Simulation summary

formula; symmetry; system; theory; remark; result
NbAl3 (niobium trialuminide); I4/mmm; tantalum-on-aluminum substitution, the lowest of the inequivalent sites, rich limits set by the pure elements or spontaneous vacancies, ignoring other compounds; RPBE on r2SCAN geometries; not checked against measurements; "solution energy (Nb-rich, Ta from bulk Ta) 0.74 eV; solution energy (Al-rich, Ta from bulk Ta) 1.30 eV"
borosilicate glass with four B to 15 Si (modelled as Si30B8O72); -; one triplet O2 molecule, at one cell's lowest site, centred 3.15 Å from the nearest atom of the undisturbed glass, closest contact O to O 3.18 Å; r2SCAN+rVV10; "not checked against measurements; the glass is a bond-switching model; the search can miss sites where the gas takes an electron or reacts"; "solution energy (from the free gas, negative if bound) -0.30 eV; zero-point correction to the solution energy 0.01 eV"
Ti2AlN; P63/mmc; In on Ti's site; DFT (r2SCAN); not checked against measurements; solution energy (against bulk In and bulk Ti) 3.69 eV
TiSi2 (titanium disilicide); Fddd; rhenium-on-silicon substitution, rich limits set by the pure elements or spontaneous vacancies, ignoring other compounds; DFT (r2SCAN); not checked against measurements; "solution energy (Ti-rich, Re from bulk Re) 0.82 eV; solution energy (Si-rich, Re from bulk Re) 1.61 eV"
amorphous LaAlO3 with one added W atom; -; charge +4, Fermi level at mid-gap, mean over cells' lowest sites; PBEsol on r2SCAN geometries; "not checked against measurements; a learned potential made the glass"; "solution energy (against bulk W) 1.57 eV; solution energy (against a free W atom) -7.58 eV"
NbN; P-6m2; Pd on N's site; optB86b-vdW on r2SCAN geometries; not checked against measurements; solution energy (against bulk Pd and N2) 9.17 eV
NiSi2; Fm-3m; interstitial Co; DFT (r2SCAN); "not checked against measurements; it pushes an atom of Ni off its site"; solution energy (against bulk Co) 0.35 eV
TiAlN2; I41/amd; interstitial sulfur atom, most stable site, S taken from H2S with release of H2; r2SCAN+rVV10 on rescaled r2SCAN geometries; "not checked against measurements; the small cell strains the interstitial, raising its energy"; "solution energy (without zero-point energy) 6.31 eV; solution energy (with zero-point energy from r2SCAN) 6.25 eV"
amorphous ZrSiO4 with one added Mo atom; -; charge +4, Fermi level at mid-gap, mean over cells' lowest sites; DFT (r2SCAN); "not checked against measurements; a learned potential made the glass"; "solution energy (against bulk Mo) 1.44 eV; solution energy (against a free Mo atom) -4.17 eV"
amorphous Al2O3 with one added Sb atom; -; charge +1, Fermi level at mid-gap, mean over cells' lowest sites; DD-PBE0 on r2SCAN geometries; "not checked against measurements; a learned potential made the glass"; solution energy (against a free Sb atom) -0.17 eV
glassy In2O3; -; one He atom, at one cell's lowest site, centred 2.41 Å from the nearest atom of the undisturbed glass, closest contact He to O 2.50 Å; r2SCAN on r2SCAN+rVV10 geometries; "not checked against measurements; a learned potential made the glass"; solution energy (from the free gas, negative if bound) 0.25 eV
a-SiO2 of ordinary density, built by bond switching, containing one interstitial W atom; -; charge +2, Fermi level at mid-gap, mean over cells' lowest sites; PBEsol on r2SCAN geometries; "not checked against measurements; the glass is a bond-switching model"; "solution energy (against bulk W) 7.66 eV; solution energy (against a free W atom) -1.48 eV"
an extra Co atom in amorphous Hf2Si2O5N2; -; charge +2, Fermi level at mid-gap, mean over cells' lowest sites; r2SCAN+rVV10 on r2SCAN geometries; "not checked against measurements; a learned potential made the glass"; "solution energy (against bulk Co) 1.15 eV; solution energy (against a free Co atom) -3.75 eV"
TaC (tantalum carbide); Fm-3m; gallium-on-carbon substitution; RPBE on r2SCAN geometries; not checked against measurements; solution energy (against bulk Ga and diamond) 4.54 eV
low-density amorphous SiO2 with a single Co interstitial; -; charge -1, Fermi level at mid-gap, mean over cells' lowest sites; DFT (r2SCAN); "not checked against measurements; the glass is a bond-switching model"; "solution energy (against bulk Co) 5.21 eV; solution energy (against a free Co atom) 0.59 eV"
amorphous As2Se3 with one added Al atom; -; charge +1, Fermi level at mid-gap, mean over cells' lowest sites; DD-PBE0 on r2SCAN geometries; "not checked against measurements; a learned potential made the glass; the guest binds to a flaw of the glass in some cells"; solution energy (against a free Al atom) -4.89 eV